Computed values

| formula | space group | system | functional | remark | result |
|---|---|---|---|---|---|
| hexagonal Nb3CN2 | P-6m2 | neutral nitrogen vacancy, cell size N_atoms = 24 | PBEsol | - | average DOS within approximately ±0.4 eV of the Fermi level 0.362 states/eV per atom |
| 4H-NbSe2 | P-6m2 | - | r2SCAN | - | average DOS within approximately ±0.4 eV of the Fermi level 0.718 states/eV per atom |
| tetragonal Ba2CuO2Te | P4/mmm | neutral oxygen vacancy, cell size N_atoms = 24 | PBE+D3(BJ) | doubtful | average DOS within approximately ±0.4 eV of the Fermi level 0.276 states/eV per atom |
| NiZnSn2 | P-3m1 | Ag substituting for Zn, under -2% of biaxial strain in the (0001) plane, 16.7% Ag | PBEsol | - | average DOS within approximately ±0.4 eV of the Fermi level 0.391 states/eV per atom |
| trigonal Hf2ZrSe4Te2 | P3m1 | - | LDA | - | average DOS within approximately ±0.4 eV of the Fermi level 0.206 states/eV per atom |
| IrPtSi2 | Pmn21 | (100) surface, 5.3 Å film | vdW-DF-cx | - | average DOS within approximately ±0.4 eV of the Fermi level 0.425 states/eV per atom |
| trigonal GeSi14C | P3m1 | neutral silicon vacancy (site 2 of 14), cell size N_atoms = 48 | LDA | - | average DOS within approximately ±0.4 eV of the Fermi level 0.140 states/eV per atom |
| rhombohedral intermetallic RuAl | R-3m | - | rVV10 | - | average DOS within approximately ±0.4 eV of the Fermi level 0.774 states/eV per atom |
| monoclinic HfZrS2Te2 | Pm | arsenic at the sulfur position (site 2 of 4), doped with 12.5% arsenic | PBE+D3(BJ) | - | average DOS within approximately ±0.4 eV of the Fermi level 0.236 states/eV per atom |
| orthorhombic W2GeSi3 | Amm2 | - | rev-vdW-DF2 | - | average DOS within approximately ±0.4 eV of the Fermi level 0.167 states/eV per atom |
| orthorhombic titanium niobium germanide TiNbGe2 | Cmmm | - | PBE | - | average DOS within approximately ±0.4 eV of the Fermi level 0.585 states/eV per atom |
| rhombohedral Si3C2 | R-3m | neutral fluorine interstitial, cell size N_atoms = 40 | PBE | - | average DOS within approximately ±0.4 eV of the Fermi level 0.103 states/eV per atom |
| CuAl7 | C2/m | under -3.6% of biaxial strain in the (001) plane ({111} on the underlying cubic axes) | PBEsol | - | average DOS within approximately ±0.4 eV of the Fermi level 0.354 states/eV per atom |
| trigonal TaMoS3Se | P3m1 | - | r2SCAN+rVV10 | - | average DOS within approximately ±0.4 eV of the Fermi level 0.336 states/eV per atom |
| cubic rubidium tungsten oxide RbW2O6 | Fm-3m | neutral tungsten vacancy, cell size N_atoms = 36 | PBEsol | doubtful | average DOS within approximately ±0.4 eV of the Fermi level 0.294 states/eV per atom |
| trigonal Sn2GeSi | P3m1 | phosphorus at the silicon position (next to 4 Sn), site fraction 1/8 | PBEsol | - | average DOS within approximately ±0.4 eV of the Fermi level 0.216 states/eV per atom |
| TaNbC2 | P3m1 | - | RPBE | - | average DOS within approximately ±0.4 eV of the Fermi level 0.740 states/eV per atom |
| trigonal HfMoSi2C4 | P3m1 | neutral carbon vacancy (next to 1 Mo and 3 Si), cell size N_atoms = 32 | PBE | doubtful | average DOS within approximately ±0.4 eV of the Fermi level 0.236 states/eV per atom |
| B2 CoFe | Pm-3m | - | PBEsol | doubtful | average DOS within approximately ±0.4 eV of the Fermi level 0.710 states/eV per atom; spin polarization ratio near the Fermi energy -54.71 % |
| CoNi3Si8 | Pm-3m | Fe substituting for Ni, 1 in 12 | LAK | doubtful | average DOS within approximately ±0.4 eV of the Fermi level 0.137 states/eV per atom |
| tetragonal intermetallic TiWAl6 | P4/mmm | molybdenum at the tungsten position, site fraction 1/4 | AM05 | - | average DOS within approximately ±0.4 eV of the Fermi level 0.366 states/eV per atom |
| tetragonal copper rhodium sulfide CuRh2S4 | I4_1/amd | silver at the copper position, site fraction 1/4 | PBEsol | doubtful | average DOS within approximately ±0.4 eV of the Fermi level 0.482 states/eV per atom |
| hexagonal lead germanide PbGe3 | P6_3mc | indium at the lead position, site fraction 1/8 | PBE | doubtful | average DOS within approximately ±0.4 eV of the Fermi level 0.146 states/eV per atom |
| Sn2Ge5Si | P3m1 | - | SCAN | - | average DOS within approximately ±0.4 eV of the Fermi level 0.096 states/eV per atom |